Calculated properties

MnRu2Sb [Fm-3m] was studied in TM, where its net magnetic moment equals 1.0 μB/atom.
Within DFT (r2SCAN), O-site Cl (ClO) (site 2 of 2) in a sheet of Br2 Co1 O3 Sb2 (1-in-12 replacement) (remark: not the ground state) is found to have a net spin moment of the cell of 11 μB and a largest spin moment on one atom of 2.526 μB.
Within DFT-PBEsol, a neutral N vacancy (site 4 of 6) in ScGa4AlN6 [P3m1] (36-atom cell, from the pure elements) is found to have a formation energy of 3.6 eV.
Within DFT-PBEsol, the (1 0 0) surface of monoclinic As1 Ca2 N1 Zn1 [P2_1/m] (d_slab = 19.0 Å) is found to have an electron affinity of 1.8 eV.